| Crystal | System | Theory | Remark | Result |
|---|---|---|---|---|
| wurtzite ZnO(10-10) bearing 11.9 F per nm² after fluorination | C atom (bonded to 3 H and C; one of 2 alike) of intact adsorbed iPrOH, coverage 0.75 per nm² | PBEsol ΔSCF on r2SCAN+rVV10 geometries | not checked against measurements; the surface is metastable, as it has a lower form; a bond of the surface opens | core-level C 1s binding-energy shift (relative to C bonded to 3 H and C in gaseous iPrOH, a mean over 2 such atoms) 0.27 eV |
| amorphous InGaO_x (In/Ga = 1/2) | Ga atom (bonded to 4 O; 3.79 Å from the defect) at an O vacancy (charge 0; the missing O was bonded to 2 In and 2 Ga; nearest metals Ga at 1.5 Å, In at 1.8 Å, In at 2.2 Å, Ga at 2.5 Å and Ga at 3.7 Å) | r2SCAN | such values missed their lab check; a learned potential made the glass; the sign means little, as η is near 1 | quadrupole coupling C_Q of ⁷¹Ga 15.0 MHz; field-gradient asymmetry η 0.99 |
| unpassivated (110) face of rutile-structured TiO2 | ordered monolayer of the alcohol C4H10O (R-OH → RO* + H*, R = butyl, H* on a surface anion) | rev-vdW-DF2 | not checked against measurements; sensitive to the slab's thickness; a small difference, which magnifies errors; at one density or more, protons moved, so the layer isn't quite the equation's product | reaction energy per added molecule (on going from 2.61 to 3.49 per nm², negative if favourable) -1.7 eV |
| product complex for the gas-phase protonolysis reaction Rh(CH2CHCH2)(CO)2 + PH3 → Rh(PH2)(CO)2 + CH3CHCH2 | singlet | ωB97X-D3(BJ) | - | Rh-C distance (bond that the reaction breaks) 2.21 Å; Rh-C Mayer bond order (bond that the reaction breaks) 1.16; H-P distance (bond that the reaction breaks) 5.01 Å; H-P Mayer bond order (bond that the reaction breaks) 0.00; Rh-P distance (bond that the reaction forms) 2.34 Å; Rh-P Mayer bond order (bond that the reaction forms) 0.91 |
| amorphous multicomponent oxide with In, Ga and Zn cations in a mole ratio of 1:3:6 | Ga atom (bonded to 4 O at 1.82 to 1.88 Å), defect-free, quenched sample 5 | LAK on r2SCAN geometries | such values missed their lab check; a learned potential made the glass | quadrupole coupling C_Q of ⁷¹Ga -12.2 MHz |
| amorphous InGaZnO4 | O atom (bonded to 1 In, 2 Ga and 1 Zn; 3.20 Å from the defect) at an O vacancy holding one H (charge -1; as H on metal; the missing O was bonded to 1 In, 1 Ga and 1 Zn; nearest metals Ga at 1.7 Å, Zn at 1.7 Å, In at 2.4 Å, Ga at 2.6 Å and In at 2.9 Å) | r2SCAN | such values missed their lab check; a learned potential made the glass; it may ionize in a larger cell; metals trap two of the electrons, and in HSE06 such forms are almost never as stable as charge +1 | quadrupole coupling C_Q of ¹⁷O 3.37 MHz; field-gradient asymmetry η 0.53 |
| amorphous SiO2 with 4.1 OH/nm² | reaction O-H* + O-GeH3* → (O)2GeH2* + H2 (later ligand exchange; following O-H* + Ge2H6 → O-GeH3* + GeH4; the grafted Ge is bonded to one O of the surface; GeH3 = germyl), 1.45 nm² cell | RPBE//r2SCAN+rVV10 | not checked against measurements; may be largely strain; one patch of a glass that a learned potential made | reaction energy (to the separated products) 0.24 eV; reaction energy (to the adsorbed products, before desorption) 0.27 eV; desorption energy of the gaseous product -0.03 eV |
| amorphous GaZnO_x (Ga/Zn = 5/1) | O atom (bonded to 2 Ga and 1 Zn; 3.99 Å from the defect) at interstitial H (charge -1; as a hydroxyl; nearest metals Ga at 2.3 Å, Ga at 2.5 Å, Ga at 2.6 Å, Zn at 2.7 Å and Ga at 2.9 Å) | LAK on r2SCAN geometries | such values missed their lab check; a learned potential made the glass; metals trap two of the electrons | quadrupole coupling C_Q of ¹⁷O 4.37 MHz |